M-phase (P21/c) ZrO2 (001) film with 6 layers of metal ions and vacuum on both sides, 27 Å² surface cell, each side modified by 1 × (−3 O, +2 N) by r²SCAN+rVV10 (remark: not checked against measurements) -> mean nearest-neighbor cation–anion distance in cation layer 1 from the surface (two-face average) 2.102 angstrom, mean nearest-neighbor cation–anion distance in cation layer 2 from the surface (two-face average) 2.140 angstrom, mean nearest-neighbor cation–anion distance in cation layer 3 from the surface (two-face average) 2.150 angstrom
polar o-phase (Pca21) HfO2 (100) film with 4 layers of metal ions and vacuum on both sides, polar c axis, coverage of 2 H2O per 25 Å² on each face by r²SCAN+rVV10 (remark: not checked against measurements) -> mean nearest-neighbor cation–anion distance in cation layer 1 from the surface (two-face average) 2.134 angstrom, mean nearest-neighbor cation–anion distance in cation layer 2 from the surface (two-face average) 2.132 angstrom
free-standing (101) slab of tetragonal (P42/nmc) Hf0.5Zr0.5O2 with 5 cation layers, indices based on a 3.6 × 3.6 × 5.2 Å unit cell, layered Hf/Zr ordering, 1 adsorbed HF per face, 45 Å² surface cell by r²SCAN+rVV10 (remark: not checked against measurements; sensitive to the arrangement of H) -> mean metal–ligand bond distance ⟨d⟩ in metal layer 1 numbered from the termination with the higher vacuum level 2.121 angstrom, mean metal–ligand bond distance ⟨d⟩ in metal layer 2 numbered from the termination with the higher vacuum level 2.151 angstrom, mean metal–ligand bond distance ⟨d⟩ in metal layer 3 numbered from the termination with the higher vacuum level 2.153 angstrom, mean metal–ligand bond distance ⟨d⟩ in metal layer 4 numbered from the termination with the higher vacuum level 2.152 angstrom, mean metal–ligand bond distance ⟨d⟩ in metal layer 5 numbered from the termination with the higher vacuum level 2.120 angstrom
a free-standing (101) film of 4 cation layers cut from anatase (I41/amd) TiO2, 2×1 cell, with 2 NH3 taken up on each face per 39 Å² cell by r²SCAN+rVV10 (remark: not checked against measurements) -> mean nearest-neighbor cation–anion distance in cation layer 1 from the surface (two-face average) 1.943 angstrom, mean nearest-neighbor cation–anion distance in cation layer 2 from the surface (two-face average) 1.944 angstrom
unsupported (110) nanosheet of 5 cation layers taken from cubic rock-salt ZnO (Fm-3m), adsorbate-free by r²SCAN+rVV10 (remark: not checked against measurements) -> mean nearest-neighbor cation–anion distance in cation layer 1 from the surface (two-face average) 2.077 angstrom, mean nearest-neighbor cation–anion distance in cation layer 2 from the surface (two-face average) 2.107 angstrom, mean nearest-neighbor cation–anion distance in cation layer 3 from the surface (two-face average) 2.140 angstrom
a free-standing (100) film of 8 cation layers cut from rock salt (Fm-3m) MgO, 2×2 cell, with 2 HCl taken up on each face per 35 Å² cell by r²SCAN+rVV10 (remark: not checked against measurements; sensitive to the arrangement of H) -> mean metal–ligand bond distance ⟨d⟩ in metal layer 1 numbered from the termination with the higher vacuum level 2.122 angstrom, mean metal–ligand bond distance ⟨d⟩ in metal layer 2 numbered from the termination with the higher vacuum level 2.088 angstrom, mean metal–ligand bond distance ⟨d⟩ in metal layer 3 numbered from the termination with the higher vacuum level 2.095 angstrom, mean metal–ligand bond distance ⟨d⟩ in metal layer 4 numbered from the termination with the higher vacuum level 2.093 angstrom, mean metal–ligand bond distance ⟨d⟩ in metal layer 5 numbered from the termination with the higher vacuum level 2.094 angstrom, mean metal–ligand bond distance ⟨d⟩ in metal layer 6 numbered from the termination with the higher vacuum level 2.095 angstrom
theta-Al2O3 (100) slab model (space group C2/m, 6 cation layers, no substrate), indexing cell 11.8 × 2.9 × 5.6 Å, surface cell 2×1, HF coverage per face: 3 per 33 Å² by r²SCAN+rVV10 (remark: not checked against measurements) -> mean nearest-neighbor cation–anion distance in cation layer 1 from the surface (two-face average) 1.817 angstrom, mean nearest-neighbor cation–anion distance in cation layer 2 from the surface (two-face average) 1.851 angstrom, mean nearest-neighbor cation–anion distance in cation layer 3 from the surface (two-face average) 1.850 angstrom